Simulation summary

Task: estimate the DD-PBE0 on HSE06 geometries result for a S substitutional on C adjacent to a Ti substitutional on Si in 4H-carborundum in P6₃mc (4H polytype, charge 0, spin 1, on the quasi-cubic site of C and the quasi-cubic site of Si, about C3v symmetry, nucleus: Ti with 4 C at 2.05 to 2.50 Å and 1 S at 2.31 Å, part of the defect and with the most spin).
Answer: ∫(ρ↑ − ρ↓) dV over the atom's Voronoi cell 1.169 electrons

Task: estimate the HSE06 result for Sn on In's site next to a vacancy of P in zinc-blende InP in F-43m (charge +1, spin 1/2, about Cs symmetry, nucleus: In with 3 P at 2.55 to 2.58 Å, with the most spin, mean of 2 alike) (remark: this charge is never the stable one).
Answer: ∫(ρ↑ − ρ↓) dV over the atom's Voronoi cell 0.183 electrons, l = 0 projected spin population in the atom's PAW sphere 0.035 electrons, p-orbital spin population in the atom's PAW sphere 0.086 electrons and Nd↑ − Nd↓ in the atom's PAW sphere 0.004 electrons

Task: estimate the PBEsol on HSE06 geometries result for C on O's site next to Si on Hf's site in HfZrO4 in Pc (polar orthorhombic phase, Hf and Zr in alternate (001) planes, charge -1, spin 1/2, on the O site with 2 Hf and 2 Zr at a mean 2.19 Å, about C1 symmetry, nucleus: Si with 3 O at 1.67 to 1.74 Å and 1 C at 1.87 Å, part of the defect, 1.87 Å from the atom with the most spin) (remark: this charge is never the stable one).
Answer: ∫(ρ↑ − ρ↓) dV over the atom's Voronoi cell 0.001 electrons

Q: What does r2SCAN on HSE06 geometries give for N on C's site next to N on C's site in C in Fd-3m (charge +1, spin 1/2, about D3d symmetry, nucleus: C with 4 C at 1.53 to 1.55 Å, 2.51 Å from the atom with the most spin, mean of 12 alike)?
A: The ∫(ρ↑ − ρ↓) dV over the atom's Voronoi cell is 0.004 electrons.